| Compound | Space group | System | Functional | Remark | Result |
|---|---|---|---|---|---|
| CGe5Si5Sn | Pmm2, orthorhombic | neutral silicon vacancy (site 2 of 5), 48-atom cell, from the pure elements | DFT-PBEsol | - | E_form 2.0 eV |
| K2O6Si2Zn | C2221, orthorhombic | nitrogen substituting for oxygen (site 1 of 4), 1 in 24 | DFT-r2SCAN | - | cell spin magnetic moment 1 Bohr magnetons; maximum local spin moment 0.569 Bohr magnetons |
| BiPt9Sn2 | P4/mmm, tetragonal | neutral platinum vacancy (site 1 of 4), 24-atom cell | DFT-r2SCAN | - | average nearest-neighbor outward relaxation at the defect site -0.013 Å; largest displacement of a host atom 0.072 Å |
| GaRuSr | P4/nmm, tetragonal | - | DFT-PBEsol | - | heat of formation -0.3 eV atom⁻¹ |
| WMoS2Se2 | Pmc21 | sheet, 1 layer | HSE06+D3(BJ) | - | ionisation energy 5.9 eV |
| NbOBrI2 | C2 | Sn substituting for Nb, 16.7% Sn | r²SCAN+D3(BJ) | - | calculated largest eigenvalue gap in the neighborhood of the Fermi level 0.971 eV; calculated energy of the lowest unoccupied state relative to the highest occupied state 0.000 eV |
| MgPd3O6 | Cmmm | neutral Mg vacancy, 40-atom cell, from the pure elements | DFT-r2SCAN | - | E_form 8.4 eV |
| Cs2H6Si (110) | Fm-3m, cubic | 8.9 Å film | DFT-HSE06 | - | ionisation energy 4.9 eV |
| B6Ba2O12Pb | R-3, rhombohedral | neutral barium vacancy, 42-atom cell, from the pure elements | SevenNet-l3i5 (machine-learned potential) | - | E_form 7.9 eV |
| ClCoF | P21/m, monoclinic | two-dimensional (2D) nanosheet, 1 layer | rVV10 | - | heat of formation -1.2 eV atom⁻¹ |
| As2LaNi (100) | P4/nmm, tetragonal | 5.9 Å film | DFT-r2SCAN | - | specific surface energy 1.0 J m-2 |
| tavorite-type HFeSO5 | C2/c | neutral S vacancy, 32-atom cell | r²SCAN+rVV10 | not the ground state | cell spin magnetic moment 20 Bohr magnetons; maximum local spin moment 3.992 Bohr magnetons |
| haradaite (O7Si2SrV) | - | - | DFT-PBEsol | - | maximum local spin moment 0.736 Bohr magnetons |
| Ag2AuNTe4 | P-421m | - | DFT (LDA) | - | volume 25 Å3/atom |
| Cu4ZnAl | C2/m | (010) surface, 7.0 Å film | DFT-r2SCAN | - | mean NN distance 2.512 Å; film thickness measured between the outermost atomic centers 5.194 Å; separation of the closest pair of atoms 2.504 Å |
| AgGeLaTe3 | P21/m, monoclinic | neutral tellurium antisite on the germanium site, 24-atom cell | DFT-r2SCAN | - | average nearest-neighbor outward relaxation at the defect site 0.116 Å; largest displacement of a host atom 0.363 Å |
| S6Sn2Zr | P-31m, trigonal | - | DFT (LDA) | - | lowest optical-branch frequency at the BZ center (negative for an imaginary mode) -47.22 1/cm |
| Ta2NbMoCo8 | P3m1 | neutral Co vacancy (site 3 of 4), 36-atom cell | DFT-r2SCAN | - | electronic DOS in a window of about ±0.4 eV centered on the Fermi energy 1.111 states/eV per atom; spin polarisation in the vicinity of the Fermi level -23.92 %; maximum local spin moment 1.784 Bohr magnetons |
| AgSn5 | Fmmm, orthorhombic | neutral tin antisite on the silver site, 24-atom cell | DFT-r2SCAN | - | electronic DOS in a window of about ±0.4 eV centered on the Fermi energy 0.440 states/eV per atom |
| AuBa3 | R-3m, rhombohedral | - | PET-OMAD-S (machine-learned potential) | - | heat of formation -0.3 eV atom⁻¹ |
| Pd2OCl2 | I41/amd | neutral Cl vacancy, 30-atom cell | DFT (LDA) | doubtful: the moment doesn't fit the electron count, so bands are partly filled on this k-mesh | calculated energy of the lowest unoccupied state relative to the highest occupied state 0.000 eV |
| Hf3Zr3CoSb2 | P-62m | - | DFT (LDA) | - | electronic DOS in a window of about ±0.4 eV centered on the Fermi energy 0.860 states/eV per atom |
| C2N3Ti3Zr2 (100) | C2/m, monoclinic | 17.9 Å film | DFT-PBEsol | - | electronic DOS in a window of about ±0.2 eV centered on the Fermi energy 0.365 states/eV per atom |
| Cr3MoC2 | Fmm2 | - | MN15-L | - | electronic DOS in a window of about ±0.4 eV centered on the Fermi energy 0.760 states/eV per atom |